amorphous indium-gallium oxide (1:2 In:Ga), O atom (neighbours Ga at 1.89 Å (which has 4 O), Ga at 1.89 Å (3 O), In at 2.18 Å (5 O); 2.8 Å from the defect) at interstitial H (charge -1; as H on metal; nearest metals Ga at 1.6 Å, Ga at 2.2 Å, Ga at 2.6 Å, In at 2.8 Å and Ga at 3.1 Å) by LAK on r²SCAN geometries (remark: such values missed their lab check; a learned potential made the glass; usually not the lowest form at this charge) → ¹⁷O QCC (C_Q) 3.27 MHz, asymmetry parameter of the nuclear quadrupole interaction 0.42
amorphous In-Zn oxide (In:Zn = 1:1), O atom (bonded to 2 In and 2 Zn at 1.94 to 2.31 Å), defect-free, quenched sample 6 by r2SCAN (remark: such values missed their lab check; a learned potential made the glass) → ¹⁷O QCC (C_Q) 3.35 MHz, asymmetry parameter of the nuclear quadrupole interaction 0.57
amorphous gallium-zinc oxide (1:1 Ga:Zn), O atom (bonded to 2 Ga and 1 Zn at 1.83 to 1.97 Å), defect-free, quenched sample 7 by r2SCAN (remark: such values missed their lab check; a learned potential made the glass) → ¹⁷O QCC (C_Q) 5.77 MHz, asymmetry parameter of the nuclear quadrupole interaction 0.20
amorphous InGaZnO4, O atom (bonded to 1 Ga and 3 Zn; 3.20 Å from the defect) at an O vacancy with one H 3.5 Å away (charge -1; as H on metal; the missing O was bonded to 3 In and 1 Zn; the metals nearest to the vacant site are Zn at 1.5 Å, Zn at 1.7 Å, Zn at 1.8 Å, Zn at 2.4 Å and Zn at 3.2 Å) by r2SCAN (remark: such values missed their lab check; a learned potential made the glass; metals trap two of the electrons, and in HSE06 such forms are almost never as stable as charge +1; includes a lasting rearrangement of the glass) → ¹⁷O QCC (C_Q) 1.59 MHz, asymmetry parameter of the nuclear quadrupole interaction 0.51
amorphous gallium-zinc oxide (1:2 Ga:Zn), O atom (bonded to 1 Ga and 3 Zn; 3.13 Å from the defect) at an O vacancy holding one H (charge -1; as H on metal; the missing O was bonded to 1 Ga and 3 Zn; nearest metals Zn at 1.7 Å, Ga at 1.9 Å, Zn at 1.9 Å, Zn at 2.0 Å and Zn at 3.5 Å) by r2SCAN (remark: such values missed their lab check; a learned potential made the glass; it may ionize in a larger cell; metals trap two of the electrons, and in HSE06 such forms are almost never as stable as charge +1) → ¹⁷O QCC (C_Q) -2.61 MHz, asymmetry parameter of the nuclear quadrupole interaction 0.54
amorphous gallium-zinc oxide (5:1 Ga:Zn), O atom (bonded to 2 Ga and 2 Zn; 3.95 Å from the defect) at an O vacancy with one H 2.9 Å away (charge -1; as H on metal; the missing O was bonded to 3 Ga; the metals nearest to the vacant site are Ga at 1.5 Å, Ga at 1.6 Å, Ga at 2.1 Å, Ga at 3.1 Å and Ga at 3.5 Å) by r2SCAN (remark: such values missed their lab check; a learned potential made the glass; metals trap two of the electrons) → ¹⁷O QCC (C_Q) -3.48 MHz, asymmetry parameter of the nuclear quadrupole interaction 0.87
amorphous indium-gallium oxide (1:5 In:Ga), O atom (bonded to 1 In and 2 Ga; 3.31 Å from the defect) at an O vacancy with one H 3.2 Å away (charge -1; as H on metal; the missing O was bonded to 3 Ga; the metals nearest to the vacant site are Ga at 1.6 Å, In at 1.8 Å, Ga at 2.1 Å, Ga at 3.1 Å and Ga at 3.4 Å) by LAK on r²SCAN geometries (remark: such values missed their lab check; a learned potential made the glass; metals trap two of the electrons, and in HSE06 such forms are almost never as stable as charge +1) → ¹⁷O QCC (C_Q) 4.63 MHz
amorphous In-Ga-Zn-O (In:Ga:Zn = 3:1:1), O atom (bonded to 2 In and 1 Zn; 2.44 Å from the defect) at interstitial H (charge -1; as a hydroxyl; nearest metals In at 2.4 Å, In at 2.7 Å, In at 2.7 Å, In at 3.0 Å and Ga at 3.2 Å) by r2SCAN (remark: such values missed their lab check; a learned potential made the glass; the structure isn't a minimum in HSE06; it may ionize in a larger cell; metals trap two of the electrons, and in HSE06 such forms are almost never as stable as charge +1; the sign means little, as η is near 1) → ¹⁷O QCC (C_Q) -5.07 MHz, asymmetry parameter of the nuclear quadrupole interaction 0.92
amorphous Ga-Zn oxide (Ga:Zn = 2:1), O atom (bonded to 3 Ga; 3.60 Å from the defect) at interstitial H (charge +1; as a hydroxyl; nearest metals Ga at 2.4 Å, Zn at 2.5 Å, Zn at 2.6 Å, Ga at 2.7 Å and Ga at 3.0 Å) by HSE06 on r²SCAN geometries (remark: such values missed their lab check; a learned potential made the glass; includes a lasting rearrangement of the glass) → ¹⁷O QCC (C_Q) 4.28 MHz
amorphous In-Ga-Zn-O (In:Ga:Zn = 1:4:1), O atom (bonded to 1 In and 2 Ga; 2.89 Å from the defect) at interstitial H (charge -1; as H on metal; nearest metals Ga at 1.6 Å, Zn at 1.8 Å, Ga at 2.8 Å, Ga at 2.9 Å and Ga at 3.0 Å) by r2SCAN (remark: such values missed their lab check; a learned potential made the glass; usually not the lowest form at this charge) → ¹⁷O QCC (C_Q) 5.77 MHz, asymmetry parameter of the nuclear quadrupole interaction 0.13
amorphous In-Ga-Zn-O (In:Ga:Zn = 1:3:6), O atom (bonded to 1 Ga and 2 Zn; 3.47 Å from the defect) at an O vacancy holding one H (charge -1; as H on metal; the missing O was bonded to 1 Ga and 3 Zn; nearest metals Zn at 1.7 Å, Ga at 1.8 Å, Zn at 2.1 Å, Zn at 2.1 Å and Ga at 3.4 Å) by HSE06 on r²SCAN geometries (remark: such values missed their lab check; a learned potential made the glass; it may ionize in a larger cell; metals trap two of the electrons, and in HSE06 such forms are almost never as stable as charge +1) → ¹⁷O QCC (C_Q) 4.72 MHz
amorphous In-Ga-Zn-O (In:Ga:Zn = 2:3:1), O atom (bonded to 1 In and 2 Ga; 3.31 Å from the defect) (the lower in coupling of 2 such) at interstitial H (charge -1; as a hydroxyl; nearest metals Ga at 2.4 Å, Ga at 2.5 Å, In at 2.6 Å, Ga at 2.8 Å and In at 3.2 Å) by HSE06 on r²SCAN geometries (remark: such values missed their lab check; a learned potential made the glass; the structure isn't a minimum in HSE06; metals trap two of the electrons, and in HSE06 such forms are almost never as stable as charge +1) → ¹⁷O QCC (C_Q) 5.38 MHz
amorphous indium-zinc oxide (5:1 In:Zn), O atom (bonded to 4 In at 2.16 to 2.43 Å), defect-free, quenched sample 4 by HSE06 on r²SCAN geometries (remark: such values missed their lab check; a learned potential made the glass) → ¹⁷O QCC (C_Q) 2.34 MHz
amorphous In-Ga-Zn-O (In:Ga:Zn = 3:2:1), O atom (bonded to 3 In and 1 Ga; 2.49 Å from the defect) at an O vacancy holding one H (charge -1; as H on metal; the missing O was bonded to 2 In, 1 Ga and 1 Zn; nearest metals Ga at 1.6 Å, In at 2.1 Å, In at 2.2 Å, Zn at 2.9 Å and Zn at 3.0 Å) by LAK on r²SCAN geometries (remark: such values missed their lab check; a learned potential made the glass; it may ionize in a larger cell; metals trap two of the electrons, and in HSE06 such forms are almost never as stable as charge +1) → ¹⁷O QCC (C_Q) -1.98 MHz
amorphous In-Ga-Zn-O (In:Ga:Zn = 5:1:6), O atom (bonded to 2 In and 2 Zn; 3.92 Å from the defect) at interstitial H (charge -1; as H on metal; nearest metals Zn at 1.7 Å, In at 1.9 Å, Zn at 2.2 Å, Zn at 3.3 Å and In at 3.5 Å) by r2SCAN (remark: such values missed their lab check; a learned potential made the glass; usually not the lowest form at this charge) → ¹⁷O QCC (C_Q) -3.16 MHz, asymmetry parameter of the nuclear quadrupole interaction 0.44
amorphous In₂O₃, O atom (bonded to 4 In; 3.76 Å from the defect) at interstitial H (charge +1; as a hydroxyl; nearest metals In at 2.6 Å, In at 2.6 Å, In at 2.6 Å, In at 2.7 Å and In at 2.8 Å) by LAK on r²SCAN geometries (remark: such values missed their lab check; a learned potential made the glass) → ¹⁷O QCC (C_Q) 4.88 MHz
amorphous indium-zinc oxide (1:5 In:Zn), O atom (bonded to 3 In and 1 Zn; 2.95 Å from the defect) at an O vacancy holding two H (charge +2; as one H on metal and a hydroxyl; the missing O was bonded to 2 In and 2 Zn; nearest metals Zn at 1.8 Å, In at 2.4 Å, In at 2.4 Å, Zn at 2.8 Å and Zn at 3.6 Å) by r2SCAN (remark: such values missed their lab check; a learned potential made the glass) → ¹⁷O QCC (C_Q) 2.41 MHz, asymmetry parameter of the nuclear quadrupole interaction 0.87
amorphous In-Ga-Zn-O (In:Ga:Zn = 3:1:2), O atom (bonded to 3 In and 1 Ga; 3.96 Å from the defect) at an O vacancy with one H 2.1 Å away (charge -1; as H on metal; the missing O was bonded to 3 In; the metals nearest to the vacant site are In at 1.8 Å, In at 2.1 Å, In at 2.5 Å, In at 3.7 Å and In at 3.7 Å) by HSE06 on r²SCAN geometries (remark: such values missed their lab check; a learned potential made the glass; the structure isn't a minimum in HSE06; it may ionize in a larger cell; metals trap two of the electrons, and in HSE06 such forms are almost never as stable as charge +1) → ¹⁷O QCC (C_Q) -2.23 MHz
amorphous Ga2O3, O atom (bonded to 3 Ga at 1.80 to 1.96 Å), defect-free, quenched sample 6 by r2SCAN (remark: such values missed their lab check; a learned potential made the glass) → ¹⁷O QCC (C_Q) 4.81 MHz, asymmetry parameter of the nuclear quadrupole interaction 0.61
amorphous In-Zn oxide (In:Zn = 2:1), O atom (bonded to 2 In and 3 Zn at 1.95 to 2.64 Å), defect-free, quenched sample 4 by r2SCAN (remark: such values missed their lab check; a learned potential made the glass) → ¹⁷O QCC (C_Q) 1.84 MHz, asymmetry parameter of the nuclear quadrupole interaction 0.80
amorphous indium-gallium oxide (2:1 In:Ga), O atom (bonded to 3 In; 2.56 Å from the defect) at an O vacancy holding one H (charge +1; as H on metal; the missing O was bonded to 4 In; nearest metals In at 2.0 Å, In at 2.2 Å, In at 2.3 Å, In at 2.6 Å and In at 3.6 Å) by HSE06 on r²SCAN geometries (remark: such values missed their lab check; a learned potential made the glass) → ¹⁷O QCC (C_Q) 5.82 MHz
amorphous In-Ga-Zn-O (In:Ga:Zn = 1:3:2), O atom (bonded to 2 In and 2 Zn; 2.36 Å from the defect) at interstitial H (charge -1; as a hydroxyl; nearest metals Zn at 2.3 Å, Zn at 2.4 Å, Ga at 2.6 Å, In at 2.6 Å and In at 3.0 Å) by HSE06 on r²SCAN geometries (remark: such values missed their lab check; a learned potential made the glass; metals trap two of the electrons, and in HSE06 such forms are almost never as stable as charge +1) → ¹⁷O QCC (C_Q) -1.82 MHz
amorphous In-Ga-Zn-O (In:Ga:Zn = 4:1:1), O atom (bonded to 3 In and 1 Ga; 2.49 Å from the defect) at an O vacancy with one H 2.9 Å away (charge -1; as H on metal; the missing O was bonded to 3 In and 1 Zn; the metals nearest to the vacant site are In at 1.9 Å, In at 2.1 Å, Zn at 2.2 Å, In at 2.2 Å and In at 3.6 Å) by LAK on r²SCAN geometries (remark: such values missed their lab check; a learned potential made the glass; it may ionize in a larger cell; metals trap two of the electrons, and in HSE06 such forms are almost never as stable as charge +1) → ¹⁷O QCC (C_Q) 2.25 MHz
amorphous In-Ga-Zn-O (In:Ga:Zn = 2:1:1), O atom (bonded to 2 In, 1 Ga and 1 Zn at 1.95 to 2.30 Å) (the higher in coupling of 2 such), defect-free, quenched sample 8 by HSE06 on r²SCAN geometries (remark: such values missed their lab check; a learned potential made the glass) → ¹⁷O QCC (C_Q) -1.54 MHz